Computed values

We ran r2SCAN+rVV10 on a T-phase (P42/nmc) Hf0.5Zr0.5O2 (101) film with 6 layers of metal ions and vacuum on both sides (indices on the 3.6×3.6×5.2 Å cell, Hf/Zr in alternate planes, no passivation, 2 Lu_Hf and 1 V_O per 45 Å² supercell, dopants directly beneath the surface cation layer) (remark: not checked against measurements) and found that its mean effective coordination number of Lu is 7.5, its mean bond length of Lu is 2.276 Å, its mean Bader charge of Lu is 2.15 e, its shortest distance from Lu to Lu is 3.61 Å, its shortest distance from Lu to O vacancy is 4.05 Å and its mean change in the bond vectors far from the dopants is 0.02 Å.